Simulation summary

Q: What does ωB97M-V/SMD//B3LYP-D4 give for Si–N bond cleavage in Si(NHSiH3)2(OH)-NHSiH3 (a silicon nitride cluster model) by OH⁻ with N(CH3)4⁺ in aqueous solution (3 further explicit waters, etchant at 1 mol/L, its parts already together, associative path) (remark: this method missed its lab check)?
A: The ΔE_elec of the product complex vs. separated reactants is -103.6 kJ/mol.

Task: estimate the PBEsol ΔSCF on HSE06 geometries result for an O atom (bonded to 2 Si at 1.61 to 1.63 Å with an angle of 167°; 1.6 Å from the defect's centre; 0.4 Å into the amorphous SiO2 from the interface) at a Si dangling bond (backed by one Ge, one O and one Si) (charge 0; spin moment 1 μB; 0.7 Å into the Si0.5Ge0.5 from the interface) in a stack of SiO2 on Si0.5Ge0.5(001) strained to Si (remark: atoms' shifts narrowly missed their lab check; one small model of the interface; the alloy is an ordered stand-in; the mean of any spin-split line).
Answer: O 1s core-level shift with respect to the mean binding energy in the interior of a-SiO2 without the defect -1.09 eV

Task: estimate the RPA@PBEsol//r2SCAN+rVV10 result for AlMe2Cl adsorbed on amorphous Si3N4 with 4.3 NH2 and 4.3 NH per nm² (coverage 0.86 per nm², intact) (remark: not checked against measurements; one small patch, and a learned potential made the glass; counts from the monomer, though the vapour can be largely dimers; the surface is metastable, as it has a lower form).
Answer: adsorption energy, negative when adsorption is favourable -1.78 eV

Q: What does r2SCAN+rVV10 give for the initially bare amorphous InGaZnO4 surface at an adsorbed HBr coverage of 12.0 nm⁻² (1.16 nm² cell) (remark: a rebuilt layer, which a real surface needn't reach; one patch of a glass that a learned potential made)?
A: The initial mean Bader charge on lifted surface Zn with 4 bonds to added Br is 1.28 e and the Bader charge after modification (mean), lifted surface Zn bonded to 4 added Br is 1.02 e.

Q: What does optB88-vdW//r2SCAN+rVV10 give for the reaction MoF6 → MoF5* + F* on amorphous WO3 with 4.1 OH/nm² (model of the native oxide on W) (1.46 nm² cell) (remark: r2SCAN+rVV10 missed its lab check on barriers; from a constrained structure, not a true saddle; one patch of a glass that a learned potential made)?
A: The ETS relative to the separated reactants is -0.71 eV.

Task: estimate the PW6B95-D3(BJ)//ωB97X-D3(BJ) result for the gas-phase protolysis SiHCl3 + (CH3)3CNH2 → SiCl3NHC(CH3)3 + H2.
Answer: molar reaction enthalpy ΔrH at T = 298 K -67.8 kJ/mol

Task: estimate the DFT (PBEsol) result for the tetragonal (P42/nmc) phase of ZrO2 doped with In on 6.25% of cation sites, with 1.56% of the O sites vacant for charge compensation (clamped to the polar phase's (111) plane at 0% biaxial strain, in its own lowest orientation, one quasi-random Zr30In2O63 cell) (remark: not checked against measurements).
Answer: shortest axis of the pseudocubic unit cell 5.077 Å, median of the three pseudocubic lattice parameters 5.082 Å and longest pseudocubic lattice parameter 5.189 Å

Q: What does DFT (r2SCAN) give for Cl→Ru substitution (Cl in place of Ru) at the Σ3 (111)[1-10] symmetric tilt GB in CsCl-structure RuAl (substituting for Ru 1.2 Å from the boundary plane, one solute atom per 0.62 nm²) (remark: not checked against measurements)?
A: The impurity segregation energy with respect to a substitutional lattice site in bulk RuAl (negative if bound) is -0.89 eV.